DFT results

HSE06 on r2SCAN geometries predicts that an O atom (bonded to 2 In, 1 Ga and 1 Zn; 3.18 Å from the defect) at an O vacancy (charge 0; the missing O was bonded to 2 Ga and 1 Zn; nearest metals Zn at 1.4 Å, Ga at 1.6 Å, Ga at 2.6 Å, Ga at 3.2 Å and Zn at 3.5 Å) in InGaZnO<sub>4</sub> quenched into the amorphous state at 3 K ps⁻¹ (remark: such values missed their lab check; a learned potential made the glass; the sign means little, as η is near 1) has a C_Q (e²qQ/h) of ¹⁷O of 3.12 MHz.